Calculated properties

Calculations on a near-interface Ge DB (three Ge back bonds) with extra F in GeO$_2$/Ge(001) (1.4 Å deep in Ge, measured from interface 2) with HSE06 (remark: one site in one model; the site was built around H, so may be tight; a lower structure may be missing; not checked against measurements) yield a defect binding energy (positive if binding is favorable) relative to F_i placed 7.5 Å inside the Ge, with the Fermi energy at the VBM of Ge of 1.68 eV, an E$_{bind}$ w.r.t. interstitial F lying 7.5 Å into the Ge (mid-gap Fermi energy in Ge, positive for exothermic binding) of 1.34 eV and an E$_b$ (relative to F_i at 7.5 Å depth in Ge, E$_F$ = E$_C$ of Ge, positive if bound) of 0.68 eV.